Calculated properties

At the r²SCAN+rVV10 level, BaGa2I6 [R3] shows a field gradient Vzz (Ba) of -3.65 ×10²¹ V/m², a field gradient's asymmetry (Ba) of 0.00, a quadrupole coupling size (Ba) of 20.9 MHz and a highest NQR line (Ba) of 10.4 MHz.

According to DFT (r2SCAN), V3PdAu intermetallic [I4mm] has a field gradient Vzz (Pd) of -5.40 ×10²¹ V/m², a field gradient's asymmetry (Pd) of 0.04, a quadrupole coupling size (Pd) of 86.2 MHz and a highest NQR line (Pd) of 25.9 MHz.

At the DFT (r2SCAN) level, BaRhAl6 [P4/mmm] shows a field gradient Vzz (Ba) of 5.88 ×10²¹ V/m², a field gradient's asymmetry (Ba) of 0.00, a quadrupole coupling size (Ba) of 33.6 MHz, a highest NQR line (Ba) of 16.8 MHz, a field gradient Vzz (Rh) of 1.04 ×10²¹ V/m² and a field gradient's asymmetry (Rh) of 0.00.

According to DFT (r2SCAN), Y3SiN [Cmcm] has a field gradient Vzz (Si) of 2.53 ×10²¹ V/m², a field gradient's asymmetry (Si) of 0.25, a field gradient Vzz (N) of 0.78 ×10²¹ V/m², a field gradient's asymmetry (N) of 0.94, a quadrupole coupling size (N) of 0.388 MHz and a highest NQR line (N) of 0.382 MHz.

According to r²SCAN+rVV10, Ba2CdZnO2Te2 [P3m1] has a field gradient Vzz (Cd) of -10.3 ×10²¹ V/m², a field gradient's asymmetry (Cd) of 0.00, a field gradient Vzz (Zn) of -7.55 ×10²¹ V/m², a field gradient's asymmetry (Zn) of 0.00, a quadrupole coupling size (Zn) of 22.3 MHz and a highest NQR line (Zn) of 6.69 MHz.

According to r²SCAN+U, BiCr2GeO8 [Cmmm] has a field gradient Vzz (Bi) of 26.8 ×10²¹ V/m², a field gradient's asymmetry (Bi) of 0.33, a quadrupole coupling size (Bi) of 274 MHz, a highest NQR line (Bi) of 45.2 MHz, a field gradient Vzz (Cr) of -2.55 ×10²¹ V/m² and a field gradient's asymmetry (Cr) of 0.67.

At the DFT (r2SCAN) level, MgAg3Au intermetallic [Cmcm] shows a field gradient Vzz (Mg) of 0.41 ×10²¹ V/m², a field gradient's asymmetry (Mg) of 0.15, a quadrupole coupling size (Mg) of 1.98 MHz and a highest NQR line (Mg) of 0.590 MHz.

At the r²SCAN+U+rVV10 level, Cu(AsF6)2 (copper(II) hexafluoroarsenate) [P-1] shows a field gradient Vzz (Cu) of 27.3 ×10²¹ V/m², a field gradient's asymmetry (Cu) of 0.63, a quadrupole coupling size (Cu) of 145 MHz, a highest NQR line (Cu) of 77.2 MHz, a field gradient Vzz (As) of 4.09 ×10²¹ V/m² and a field gradient's asymmetry (As) of 0.38.

At the DFT (r2SCAN) level, ZrCuP [I4/mmm] shows a field gradient Vzz (Zr) of -1.45 ×10²¹ V/m², a field gradient's asymmetry (Zr) of 0.00, a quadrupole coupling size (Zr) of 6.17 MHz, a highest NQR line (Zr) of 1.85 MHz, a field gradient Vzz (Cu) of -3.04 ×10²¹ V/m² and a field gradient's asymmetry (Cu) of 0.27.

According to DFT (r2SCAN), YbCdP2O7 [P-1] has a field gradient Vzz (Cd) of -4.69 ×10²¹ V/m² and a field gradient's asymmetry (Cd) of 0.85.

At the DFT (r2SCAN) level, cobalt scandium chloride (CoSc7Cl12) [R-3] shows a field gradient Vzz (Co) of -2.00 ×10²¹ V/m², a field gradient's asymmetry (Co) of 0.00, a quadrupole coupling size (Co) of 20.3 MHz and a highest NQR line (Co) of 4.35 MHz.

At the DFT (r2SCAN) level, MgSiAsP [Cc] shows a field gradient Vzz (Mg) of 1.31 ×10²¹ V/m², a field gradient's asymmetry (Mg) of 0.07, a quadrupole coupling size (Mg) of 6.29 MHz, a highest NQR line (Mg) of 1.89 MHz, a field gradient Vzz (Si) of 0.47 ×10²¹ V/m² and a field gradient's asymmetry (Si) of 0.49.

According to DFT (r2SCAN), La11Mn3C18 [R-3] has a field gradient Vzz (Mn) of 8.19 ×10²¹ V/m², a field gradient's asymmetry (Mn) of 0.36, a quadrupole coupling size (Mn) of 65.4 MHz and a highest NQR line (Mn) of 19.1 MHz.

According to DFT (r2SCAN), yttrium scandium gold nitride (YSc2AuN) [P4/mmm] has a field gradient Vzz (N) of 0.35 ×10²¹ V/m², a field gradient's asymmetry (N) of 0.00, a quadrupole coupling size (N) of 0.172 MHz and a highest NQR line (N) of 0.129 MHz.

According to DFT (r2SCAN), cobalt manganese sulfide (Co3MnS4) [P-43m] has a field gradient Vzz (Co) of -2.73 ×10²¹ V/m², a field gradient's asymmetry (Co) of 0.00, a quadrupole coupling size (Co) of 27.8 MHz, a highest NQR line (Co) of 5.95 MHz, a field gradient Vzz (Mn) of 0.00 ×10²¹ V/m² and a field gradient Vzz (S) of -1.41 ×10²¹ V/m².

At the r²SCAN+rVV10 level, CsHI4 [P-1] shows a field gradient Vzz (Cs) of 4.16 ×10²¹ V/m², a field gradient's asymmetry (Cs) of 0.34, a quadrupole coupling size (Cs) of 0.345 MHz, a highest NQR line (Cs) of 0.073 MHz, a field gradient Vzz (H) of 1.11 ×10²¹ V/m² and a field gradient's asymmetry (H) of 0.02.

According to DFT (r2SCAN), Ca2YW2O8(AsO4) [I41/a] has a field gradient Vzz (Ca) of -1.57 ×10²¹ V/m², a field gradient's asymmetry (Ca) of 0.70, a quadrupole coupling size (Ca) of 1.55 MHz, a highest NQR line (Ca) of 0.315 MHz, a field gradient Vzz (Y) of -6.94 ×10²¹ V/m² and a field gradient's asymmetry (Y) of 0.00.

According to DFT (r2SCAN), scandium iron selenide (Sc4FeSe) [Pnma] has a field gradient Vzz (Fe) of -2.89 ×10²¹ V/m², a field gradient's asymmetry (Fe) of 0.92, a field gradient Vzz (Se) of -1.58 ×10²¹ V/m² and a field gradient's asymmetry (Se) of 0.91.

According to r²SCAN+rVV10, potassium scandium uranium sulfide (K2Sc2US6) [C2/m] has a field gradient Vzz (K) of -2.05 ×10²¹ V/m², a field gradient's asymmetry (K) of 0.02, a quadrupole coupling size (K) of 2.99 MHz, a highest NQR line (K) of 1.49 MHz, a field gradient Vzz (Sc) of 0.49 ×10²¹ V/m² and a field gradient's asymmetry (Sc) of 0.32.

At the DFT (r2SCAN) level, YAuGa4 intermetallic [Cmcm] shows a field gradient Vzz (Y) of 3.86 ×10²¹ V/m² and a field gradient's asymmetry (Y) of 0.34.

At the r²SCAN+U level, cerium indium gallium bromide (CeIn2GaBr6) [P21/c] shows a field gradient Vzz (In) of 1.92 ×10²¹ V/m², a field gradient's asymmetry (In) of 0.04, a quadrupole coupling size (In) of 35.9 MHz, a highest NQR line (In) of 5.99 MHz, a field gradient Vzz (Ga) of 0.85 ×10²¹ V/m² and a field gradient's asymmetry (Ga) of 0.39.

According to DFT (r2SCAN), Ca3Cu9Ga2 [Immm] has a field gradient Vzz (Ga) of 9.76 ×10²¹ V/m², a field gradient's asymmetry (Ga) of 0.11, a quadrupole coupling size (Ga) of 40.3 MHz and a highest NQR line (Ga) of 20.2 MHz.

According to DFT (r2SCAN), La2Co2SnGeC [Cm] has a field gradient Vzz (C) of -3.46 ×10²¹ V/m² and a field gradient's asymmetry (C) of 0.11.

According to DFT (r2SCAN), Ca2Ag6Sn [C2/m] has a field gradient Vzz (Ca) of 0.44 ×10²¹ V/m², a field gradient's asymmetry (Ca) of 0.35, a quadrupole coupling size (Ca) of 0.435 MHz, a highest NQR line (Ca) of 0.092 MHz, a field gradient Vzz (Sn) of 6.43 ×10²¹ V/m² and a field gradient's asymmetry (Sn) of 0.67.

At the DFT (r2SCAN) level, ThHfN2Te [P21/m] shows a field gradient Vzz (Th) of 19.5 ×10²¹ V/m², a field gradient's asymmetry (Th) of 0.53, a quadrupole coupling size (Th) of 1465 MHz, a highest NQR line (Th) of 419 MHz, a field gradient Vzz (Hf) of 34.8 ×10²¹ V/m² and a field gradient's asymmetry (Hf) of 0.25.

At the DFT (r2SCAN) level, yttrium rhodium antimonide (YRhSb) [Pnma] shows a field gradient Vzz (Y) of 1.23 ×10²¹ V/m², a field gradient's asymmetry (Y) of 0.98, a field gradient Vzz (Rh) of 4.26 ×10²¹ V/m², a field gradient's asymmetry (Rh) of 0.53, a field gradient Vzz (Sb) of 7.93 ×10²¹ V/m² and a field gradient's asymmetry (Sb) of 0.18.

According to DFT (r2SCAN), yttrium magnesium silicide (Y2MgSi2) [P4/mbm] has a field gradient Vzz (Y) of 3.29 ×10²¹ V/m², a field gradient's asymmetry (Y) of 0.97, a field gradient Vzz (Mg) of -0.30 ×10²¹ V/m², a field gradient's asymmetry (Mg) of 0.00, a quadrupole coupling size (Mg) of 1.44 MHz and a highest NQR line (Mg) of 0.433 MHz.

According to r²SCAN+rVV10, C16H14O4S [P-1] has a field gradient Vzz (S) of 16.3 ×10²¹ V/m², a field gradient's asymmetry (S) of 0.52, a quadrupole coupling size (S) of 27.3 MHz and a highest NQR line (S) of 14.3 MHz.

According to r²SCAN+U, magnesium gallium vanadium oxide (MgGaVO4) [P4122] has a field gradient Vzz (Mg) of 0.36 ×10²¹ V/m², a field gradient's asymmetry (Mg) of 0.08, a quadrupole coupling size (Mg) of 1.75 MHz, a highest NQR line (Mg) of 0.525 MHz, a field gradient Vzz (Ga) of 1.47 ×10²¹ V/m² and a field gradient's asymmetry (Ga) of 0.93.

At the DFT (r2SCAN) level, Sc2Zn16Sn intermetallic [R3m] shows a field gradient Vzz (Sn) of -18.2 ×10²¹ V/m² and a field gradient's asymmetry (Sn) of 0.00.

According to r²SCAN+rVV10, rubidium niobium chloride (Rb2NbCl6) [Fm-3m] has a field gradient Vzz (Rb) of -0.64 ×10²¹ V/m², a field gradient's asymmetry (Rb) of 0.00, a quadrupole coupling size (Rb) of 2.07 MHz, a highest NQR line (Rb) of 1.03 MHz, a field gradient Vzz (Nb) of -14.3 ×10²¹ V/m² and a field gradient's asymmetry (Nb) of 0.00.

According to DFT (r2SCAN), Mg2In3Ga4 [P-1] has a field gradient Vzz (Mg) of 1.23 ×10²¹ V/m², a field gradient's asymmetry (Mg) of 0.99, a quadrupole coupling size (Mg) of 5.93 MHz and a highest NQR line (Mg) of 1.57 MHz.